First-principles data

With PBE0-D3(BJ), we obtain for gaseous P(SMe)3 a distance from the central P to the ligand S atom of 2.112 Å, an IAO partial charge of the central P atom of 0.33 e and a Q_Bader of the central P of 0.93 e.